Q: What does rVV10 give for wurtzite cadmium monosulfide (P6₃mc)?
A: The effective mass of electrons is 0.10 m_0.
In the lab, it shows an electron mass of 0.21 m_e (hexagonal).

Q: What does PW91 give for plumbous sulfate (Pmn2₁)?
A: The effective mass of electrons is 0.80 m_0.

Task: estimate the GGA-PBE result for Mg₂GeSiO₆ (R3).
Answer: effective mass of electrons 0.40 m_0

Task: estimate the GGA-PBEsol result for Hf₃GeO₈ (Cmmm) (pressurized to 9 GPa).
Answer: effective mass of electrons 0.72 m_0